Calculated properties

PBEsol ΔSCF on r2SCAN geometries gives interstitial O in 4H-SiC [P63mc] (4H polytype, charge 0, on the C site with 4 Si at 1.88 to 1.90 Å, atom: C with 1 O at 1.41 Å and 3 Si at 1.84 to 1.87 Å, 1.4 Å from the defect) (remark: such values missed their lab check) a core-level C 1s binding-energy shift (relative to the same site in the perfect crystal) of 0.94 eV and a core-level C 1s binding-energy shift (relative to the mean over C's sites in the perfect crystal) of 0.91 eV.
PBEsol gives ZrO2 (polar orthorhombic, Pca2_1) co-doped with Al on 3.12% and Ga on 3.12% of cation sites, with charge-compensating vacancies on 1.56% of the O sublattice (zero external stress, one Zr30AlGaO63 SQS supercell, one domain, index 1 for the long axis and 3 for the polar axis, pointing along P relative to fluorite) (remark: not checked against measurements) a piezoelectric constant d31 of -4.5 pm/V, a piezoelectric constant d32 of -3.9 pm/V, a piezoelectric constant d15 of -8.2 pm/V and a piezoelectric constant d24 of 21.0 pm/V.
r2SCAN+rVV10//rev-vdW-DF2 gives PO adsorbed on Ru(10-15) (remark: the same calculation in rev-vdW-DF2 missed its lab check) a formation energy (against H2O(g), PH3(g) and H2(g)) of -3.02 eV.
ωB97M-V//r2SCAN+rVV10 gives the ligand transfer F* + AlCl(CH3)2 → Cl* + AlF(CH3)2, which hands Cl to a top Hf atom (originally bonded to 5 F and 3 O; already with 2 Cl in place of as many F; already 2.8 Å from its original site) on HfO2(-111) (monoclinic, fluorinated surface, 18.3 F/nm²) (1.31 nm² surface cell) (remark: r2SCAN+rVV10 missed its lab check on barriers; no saddle was found; the barrier from the intact adsorbed state is unknown; the starting surface has a lower form; the surface is metastable, as it has a lower form) an overall barrier (largest rise from any state to a later one, desorption included) of 1.70 eV.
LAK on r2SCAN geometries predicts that a Zn atom (bonded to 4 O; 3.95 Å from the defect) at an O vacancy holding one H (charge -1; as H on metal; the missing O was bonded to 2 In and 2 Ga; nearest metals Ga at 2.1 Å, In at 2.4 Å, Ga at 2.4 Å, In at 2.8 Å and In at 3.2 Å) in amorphous InGaZnO4 quenched at 270 K/ps (remark: such values missed their lab check; a learned potential made the glass; it may ionize in a larger cell; metals trap two of the electrons, and in HSE06 such forms are almost never as stable as charge +1; includes a lasting rearrangement of the glass) has a quadrupole coupling C_Q of ⁶⁷Zn of 7.1 MHz.
RPBE on rescaled rev-vdW-DF2 geometries predicts that P in place of one Si atom in the top plane of the Si-terminated C49-TiSi2(021) surface (axes a < c < b) (remark: the same calculation in rev-vdW-DF2 missed its lab check on pure metals; the real surface would probably be partly covered by its own adatoms) has a substitution energy (P taken from gaseous PH3 minus 3/2 H2, Si returned to solid Si) of -0.96 eV and a segregation energy (from the like site 5.4 Å deep, negative if this site is favored) of -0.86 eV.
transition-state theory on optB88-vdW//r2SCAN+rVV10 gives the reaction C6H5* + H2 → C6H6 + H* at a full inhibitor layer of benzenethiol (bound by PhSH → C6H5* + S* + ½ H2; 2.0 per nm²) on bare (110) face of molybdenum (cell footprint 1.54 nm², gas pressure set to 10 Pa) (remark: r2SCAN+rVV10 missed its lab check on layers' densities and losses) a Arrhenius activation energy of desorption of the gaseous product (250 °C) of 2.01 eV and a log10 of the rate constant of desorption of the gaseous product in s⁻¹ (250 °C) of -2.0.
LAK + Landauer transport predicts that O at the Σ7 (321) symmetric tilt boundary with a [-111] tilt axis in fcc rhodium (interstitial site, solute coverage 1.23 atoms/nm²) (remark: the same calculation in r2SCAN missed its lab check on pure metals' clean boundaries; may not be converged) has a specific resistance added to the clean boundary's of -0.020 fΩ m², a specific resistance of 0.474 fΩ m², a mean electron reflection probability of 52.5 % and a Landauer conductance per area of 1.107 ×10¹⁵ S/m².
PBEsol on r2SCAN+rVV10 geometries gives perovskite BaTiO3 ((001) film clamped to the lattice of SrVO3, space group P4mm, pseudocubic axes a ≤ b) (remark: this method missed its lab check) an optical permittivity along a of 6.00, an optical permittivity along b of 6.00 and an optical permittivity along c of 4.98.
rev-vdW-DF2 gives Ti(HI)(NH)I* on N/Ti-terminated TiN(100) (remark: this method missed its lab check) a formation energy (against Ti(s), HI(g), NH3(g) and H2(g)) of -3.10 eV.
optB88-vdW//rev-vdW-DF2 gives the reaction cyclo[CH(O)CH2CH2CHCHCH2CH2CH]* → cod* + O* on Ir(211) (cod: 1,5-cyclooctadiene) (remark: the same calculation in rev-vdW-DF2 missed its lab check) an activation barrier from the adsorbed reactant of 0.95 eV.
PBEsol ΔSCF on r2SCAN+rVV10 geometries gives an O atom (in C4H10AlO4; bonded to H and O) of the adsorbed product of the step O-AlMe(OiPr)* + O3 → O-AlMe(OCMe2-OOOH)* (earlier: AlMe2(OiPr) monomer binds at O-H and loses Me as CH4) on α-cristobalite SiO2(101) with 4.9 Q³ silanols/nm² (at a coverage of 0.61/nm²) (remark: not checked against measurements; the product may have lower forms; less sure, as electrons probably drifted into a level that the hole pulls down) a core-level O 1s binding-energy shift (relative to O bonded to O in gaseous O3) of -2.69 eV.
r²SCAN predicts that the migration of a lattice Ta atom into a neighboring V_Ta site in Ta2Si [I4/mcm, No. 140] (hop length 2.94 Å, hop vector (-0.17, 0.17, 0.5) in units of the lattice vectors a, b, c) (remark: not checked against measurements) has an energy barrier of 3.06 eV.
r2SCAN + defect scattering theory gives silicon-site tantalum in CoSi2 [Fm-3m, No. 225] (remark: not checked against measurements) a residual resistivity in the dilute limit of 11.0 μΩ cm per at.%.
rev-vdW-DF2//r2SCAN+rVV10 gives MoCl5 adsorbed on bare (110) face of tantalum (1.23 nm² supercell) (remark: this method missed its lab check on desorption; a lower, reacted state exists) a molecular adsorption energy (negative if bound) of -7.77 eV.
DD-RSH-CAM + a hydrogenic model with r2SCAN's band mass gives interstitial Cu in beta-MoSi2 [P6222] (remark: an unsure finite-size correction; a lower state may be missing; less sure for a partly filled d or f shell; this method missed its lab check) a transition level above valence band (+1/0) of 0.36 eV and a transition level below conduction band (+1/0) of 0.00 eV.
LAK on r2SCAN geometries predicts that a Zn atom (neighbours O at 1.96, 1.98, 1.99 and 2.07 Å; nearest metal In at 2.98 Å; 2.23 Å from the defect) at an O vacancy (charge +1; the missing O was bonded to 1 Ga and 3 Zn; nearest metals Ga at 1.8 Å, Zn at 2.1 Å, Zn at 2.2 Å, Zn at 2.2 Å and In at 2.9 Å) in amorphous InGaZnO_x (In/Ga/Zn molar ratio 1/1/2) (remark: a learned potential made the glass; it may ionize in a larger cell; this form is never the stable one in HSE06) has a net s spin on the atom (in its PAW sphere) of 0.003 electrons, a net p spin on the atom (in its PAW sphere) of 0.003 electrons and a net d spin on the atom (in its PAW sphere) of 0.008 electrons.
harmonic transition-state theory on rev-vdW-DF2 gives the reaction Ta((CH3)3CN)(N(CH3)2)2(NH2)* + H* → Ta((CH3)3CN)(N(CH3)2)(NH2)* + HN(CH3)2* on N-terminated ε-TaN(10-11) (remark: this method missed its lab check on barriers) a log10 of the backward rate constant in s⁻¹ (300 °C, per site at unit coverages) of -4.6.
r²SCAN gives S at the Σ9 (114)[1-10] symmetric tilt grain boundary in fcc Cu (Cu-site substitution, solute areal density 0.92 nm⁻²) (remark: a lower structure may exist) a shortest S-Cu distance of 2.38 Å, a Bader charge of the S solute of -0.76 e and an expansion normal to the boundary, relative to the clean one of 0.03 Å.
one-shot HSE06 on r2SCAN+rVV10 orbitals and geometries predicts that a slab model of the orthorhombic Pca21 ZrO2 (111) surface (free-standing, 5 cation layers) (polarization along c, HCl adsorbed on both sides, 1 per side per 46 Å² surface cell) (remark: not checked against measurements; includes the effect of the field from its faces' net charge; it may have no barrier to the lower form; only metastable) has an excess energy per surface area (mean of both faces, relative to the crystal and free HCl at 0 K) of 0.710 J/m², an energy relative to the bulk monoclinic (P21/c) phase and free HCl at 0 K of 265.1 meV per cation and an energy change from the bare film (per HCl taken up, negative if favorable) of -1.530 eV.
HSE06-D3(BJ)//r2SCAN+rVV10 predicts that the reaction N-H* + HfCp(NMe2)3 → N-Hf(C5H5)(NMe2)2* + HNMe2 (HfCp(NMe2)3 = (cyclopentadienyl)tris(dimethylamido)hafnium) at a full inhibitor layer of CF3COOH (bound by CF3COOH + NH2* → C2O2F3* + NH3; 3.4 per nm²), less one molecule per cell, on amorphous Si3N4 with 4.3×10¹⁴ cm⁻² NH2 and 4.3×10¹⁴ cm⁻² NH (1.16 nm² supercell) (remark: not checked against measurements; its edge-sharing tetrahedra may be unusually reactive; one patch of a glass that a learned potential made; the slab has a lower form) has a reaction energy (from the separated reactants to the adsorbed products) of 0.67 eV and a reaction energy (from the separated reactants to the separated products) of 0.00 eV.
r2SCAN-D4//PBE0-D3(BJ) gives the gas-phase reaction RuF3 → RuF2 + F (remark: not checked against measurements; spin-orbit coupling is treated only roughly) a reaction enthalpy at 298 K of 343.7 kJ/mol.
LAK on r2SCAN geometries gives an O atom (bonded to 4 In; to 3 In and 1 Ga without the defect; 3.74 Å from the defect) at an O vacancy holding one H (charge -1; as H on metal; the missing O was bonded to 1 In, 1 Ga and 2 Zn; nearest metals Zn at 2.0 Å, In at 2.1 Å, Zn at 2.3 Å, Ga at 2.4 Å and Zn at 2.9 Å) in amorphous InGaZnO_x (In/Ga/Zn molar ratio 5/1/6) (remark: such values missed their lab check; a learned potential made the glass; it may ionize in a larger cell; metals trap two of the electrons, and in HSE06 such forms are almost never as stable as charge +1) a quadrupole coupling C_Q of ¹⁷O of -2.06 MHz.
PBE0-D3(BJ) gives gaseous SnCl2(OMe2) a dipole moment of 4.97 D, a HOMO energy of -7.31 eV, a computed HOMO-LUMO gap of 5.81 eV, a zero-point energy of 220.4 kJ/mol, a standard entropy at 298 K of 424 J/(mol K) and a harmonic wavenumber of the strongest infrared band of 312 cm-1.